Formula  Space group  Theory  Bader volume averaged over Ag sites [Å^3]  Bader volume averaged over Au sites [Å^3]  Bader volume averaged over Zn sites [Å^3]
AgAu12Zn3  P4/mmm  DFT (r2SCAN)  15.2  18.3  11.6